Calculated properties

| Compound | Symmetry | System | Functional | Remark | Result |
|---|---|---|---|---|---|
| a-HfO2 (6.7 OH/nm²) bearing O-MoO2Cl* from O-H* + MoO2Cl2 → O-MoO2Cl* + HCl | - | reaction MoO2Cl* + H2 → MoHOCl(OH)*, 1.19 nm² surface unit cell | ωB97M-V//r2SCAN+rVV10 | not checked against measurements; one patch of a glass that a learned potential made | reaction energy (from the separated reactants to the adsorbed products) 0.12 eV |
| reaction SiFCH3* → CH3* + SiF* on Ru/Si-terminated CsCl-type RuSi(110) | - | - | harmonic transition-state theory on optB88-vdW//rev-vdW-DF2 | the same calculation in rev-vdW-DF2 missed its lab check on barriers | log10 of the forward rate constant in s⁻¹ (200 °C) 0.5; log10 of the forward rate constant in s⁻¹ (300 °C) 2.6; log10 of the forward rate constant in s⁻¹ (400 °C) 4.1; log10 of the backward rate constant in s⁻¹ (300 °C, per site at unit coverages) 9.1 |
| Sc-doped wurtzite GaN with Sc on 50% of cation sites | - | (0001) monodomain film, in-plane biaxial strain +1%, a single quasi-random Ga24Sc24N48 configuration | r2SCAN+rVV10 | not checked against measurements | elastic constant C11 262 GPa; elastic constant C12 150 GPa; elastic constant C13 129 GPa; elastic constant C33 133 GPa; elastic constant C44 91 GPa |
| aqueous conversion of [Pb(H2O)6]²⁺ (distorted pentagonal pyramidal, singlet) to [Pb(H2O)3]²⁺ (trigonal pyramidal, singlet) | - | balancing H2O in the liquid state | ωB97M-V/SMD//B3LYP-D4 with no outer waters | not checked against measurements | standard Gibbs energy change at 25 °C -1.7 kJ/mol |
| the gas-phase dissociative ionization e⁻ + SiH3(iPr) → SiH3 + iPr⁺ + 2 e⁻ | - | - | B2GP-PLYP-D3(BJ)//ωB97X-D3(BJ) | not checked against measurements | thermochemical threshold energy at 0 K 10.69 eV |
| dissociation of adsorbed SiH3I into adsorbed SiH3 and I on the Si-terminated (111) surface of C54-phase TiSi2 with 15.4 preadsorbed Si atoms per nm² | - | 1.36 nm² surface supercell | harmonic transition-state theory on optB88-vdW//rev-vdW-DF2 | the same calculation in rev-vdW-DF2 missed its lab check on clean surfaces' barriers; the surface itself rearranges; the layer rearranges into a lower form than its reference; the layer is metastable | log10 of the backward rate constant in s⁻¹ (300 °C, per site at unit coverages) -6.4 |
| the gas-phase dissociative electron attachment e⁻ + MoH(CO)3 → Mo(CO)3 + H⁻ | - | - | r2SCAN-D4//ωB97X-D3(BJ) | not checked against measurements | thermochemical threshold energy at 0 K 1.04 eV |
| SiO2(101) (α-cristobalite, 4.9 single silanols/nm²) | - | band of the antisymmetric C-H stretch of CH3 bonded to Si (4 modes per cell) at the reacting site after the step O-H* + SiMe3Cl → O-SiMe2Cl* + CH4, 1.6 nm² supercell | DFT (PBEsol) | the product may have lower forms | mean length of the stretching bonds 1.103 Å |
| Hf0.5Zr0.5O2 (polar orthorhombic, No. 29) doped with Y and Ta on 3.12% and 3.12% of the cation sites respectively | - | stress-free, one Hf15Zr15YTaO64 SQS, monodomain, 1 = long axis, 3 = polarization direction with fluorite as the nonpolar reference | DFT (PBEsol) | not checked against measurements | piezoelectric constant e33 -1.46 C/m²; piezoelectric constant e31 -1.64 C/m²; piezoelectric constant e32 -1.58 C/m²; piezoelectric constant e15 -0.25 C/m²; piezoelectric constant e24 0.73 C/m² |
| monoclinic HfO2(010) between W(110) electrodes with 5.6 more O per nm² | - | O atom (bonded to 4 Hf at 2.06 to 2.57 Å; 4.3 Å into the monoclinic HfO2(010) from the electrode's outer plane) in a stack | PBEsol ΔSCF on r2SCAN geometries | atoms' shifts narrowly missed their lab check; one small model of the interface; the oxide's binding energies are probably too high | core-level O 1s binding energy (from the Fermi level, calibrated to one measured line) 531.20 eV |
| a free-standing (211) film of 3 cation layers cut from antipolar orthorhombic (Pbca) ZrO2 | - | indexed on a 10.1 × 5.3 × 5.1 Å cell, bare | one-shot HSE06 on r2SCAN+rVV10 orbitals and geometries | not checked against measurements | surface energy (mean of both faces) 1.1 J/m2; energy relative to the bulk monoclinic (P21/c) phase 599.3 meV per cation; energy of the crystal that it was cut from relative to the bulk monoclinic (P21/c) phase 54.5 meV per cation |
| wurtzite zinc oxide | P63mc | N_O-H_i pair, charge +1, spin 1/2, about Cs symmetry, nucleus: O with 4 Zn at 1.89 to 2.00 Å, 3.21 Å from the atom with the most spin | r2SCAN on HSE06 geometries | in a test radical the isotropic part was over 25% off the all-electron value | isotropic ¹⁷O hyperfine coupling a -6.90 MHz; axial ¹⁷O hyperfine coupling b (A∥ = a + 2b) -8.59 MHz |
| zirconium | P63/mmc | cobalt diffusing by the vacancy mechanism, substitutional on the Zr site, paired with V_Zr | PBEsol on r2SCAN geometries | the same calculation in r2SCAN missed its lab check on differences between solutes; a lower path may be missing | activation energy of diffusion with equilibrium vacancies 2.76 eV; activation energy of diffusion at a fixed vacancy concentration 0.59 eV |
| Σ5 (310)[001] symmetric tilt grain boundary in CsCl-type NiAl | - | - | r2SCAN meta-GGA | - | shortest Al-Al distance 2.55 Å; shortest Al-Ni distance 2.41 Å; shortest Ni-Ni distance 2.36 Å |
| amorphous Ga-Zn oxide (Ga:Zn = 1:2) | - | Ga atom (neighbours O at 1.82, 1.83, 1.87 and 1.91 Å; nearest metal Zn at 3.02 Å; 5.03 Å from the defect) at an O vacancy (charge +1; the missing O was bonded to 1 Ga and 2 Zn; nearest metals Ga at 1.7 Å, Zn at 1.9 Å, Zn at 2.3 Å, Ga at 3.0 Å and Ga at 3.5 Å) | HSE06 on r2SCAN geometries | a learned potential made the glass; this form is never the stable one in HSE06 | net s spin on the atom (in its PAW sphere) 0.002 electrons; net p spin on the atom (in its PAW sphere) 0.002 electrons; net d spin on the atom (in its PAW sphere) 0.001 electrons |
| sublimation Ga2(C8H18As)2(Et)4(s) → Ga2(C8H18As)2(Et)4(g) (C8H18As has SMILES CC(C)(C)[As-]C(C)(C)C) | - | molecular solid in P2/c, primitive cell of 2 formula units, assumed to pack like the corresponding indium compound | rev-vdW-DF2 | this method missed its lab check on differences between like compounds | change in zero-point energy on sublimation -2.6 kJ/mol |
| a-Al2O3 slab with 7.2 surface OH per nm² | - | reaction O-[C4H12NSi]* + Ru(EtCp)2 → O-Ru(EtCp)* + [C4H12NSi]EtCp (Ru(EtCp)2 = bis(ethylcyclopentadienyl)ruthenium) at a full inhibitor layer of bis(dimethylamino)dimethylsilane (bound by SiMe2(NMe2)2 + H* → SiC4H12N* + C2H7N; 1.8 per nm²), less one molecule per cell,, 1.11 nm² surface unit cell | HSE06-D3(BJ)//r2SCAN+rVV10 | not checked against measurements; one patch of a glass that a learned potential made; the slab has a lower form | reaction energy (from the separated reactants to the adsorbed products) 3.22 eV; reaction energy (from the separated reactants to the separated products) 3.95 eV |
| 0.25 ML O(fcc)/Ir(111)-(2×2) | - | P atom (in Cl2P; bonded to 2 Cl, and to O and Ir of the surface) of reacted PCl3 (split into Cl2P (on Ir and O) and Cl (on Ir)), adsorption density 0.98 nm⁻² | RPBE ΔSCF on r2SCAN+rVV10 geometries | its lab check passed, but had no case like this; other products may be lower | core-level P 2p3/2 binding energy (from the Fermi level, calibrated to one measured line) 131.80 eV |
| hafnium silicate | I41/amd | point defect Zn_i | HSE06 hybrid DFT | this charge state isn't settled | distance from the Zn atom to its nearest neighbour, O (charge +2) 1.90 Å; distance from the Zn atom to its nearest neighbour, O (charge 0) 1.82 Å; distance from the Zn atom to its nearest neighbour, O (charge -2) 1.88 Å; distance from the Zn atom to its nearest neighbour, O (charge -4) 1.87 Å |
| reaction of HF with Ge(OH)3–OSiH3 (model compound for oxidized SiGe) that cleaves the Ge–O linkage in aqueous solution | - | with 3 extra explicit water molecules and 1 M etchant, via an associative route | DLPNO-CCSD(T)/CBS//B3LYP-D4 plus ωB97M-V/SMD solvation | this method missed its lab check; in ωB97M-V/SMD it lies below a neighboring minimum, so is no barrier from that side | Gibbs energy of the second transition state relative to the separated reactants (H transfer, 25 °C) 37.7 kJ/mol |
| Cu | Fm-3m | Mn-N pair (Mn on Cu's site and interstitial N), 108-site supercell, 4.05 Å apart, sharing 1 host neighbour, N beside 6 Cu | PBEsol on rescaled r2SCAN geometries | not checked against measurements | binding energy (positive if they attract) 0.014 eV |
| clean W(110) | - | reaction [C2H3O2]* + Ru(tmm)(CO)3 → [C2H3O2]Ru(tmm)(CO)2* + CO (Ru(tmm)(CO)3 = tricarbonyl(trimethylenemethane)ruthenium) at a full inhibitor layer of acetic acid (bound by AcOH → C2H3O2* + ½ H2; 7.4 per nm²), less one molecule per cell,, surface cell area 1.48 nm², p = 10 Pa | transition-state theory on rev-vdW-DF2//r2SCAN+rVV10 | not checked against measurements; a lower path may exist; an unconfirmed saddle; with estimated vibrations | log10 of the rate constant of the reaction from the adsorbed state in s⁻¹ (250 °C) -10.5 |
| the reaction CHC* → C2* + H* on Si-terminated tetragonal MoSi2(112) | - | - | RPBE//rev-vdW-DF2 | - | activation barrier from the adsorbed reactant 2.11 eV |
| WCl6 adsorbed on bare anatase TiO2(101) | - | coverage 0.86 per nm², reacted: split into WCl5 (on O and Ti) and Cl (on Ti), 1 W-Cl bond opened | rev-vdW-DF2//r2SCAN+rVV10 | not checked against measurements; other products may be lower | reactive adsorption energy from the gas (negative if exothermic) -1.39 eV |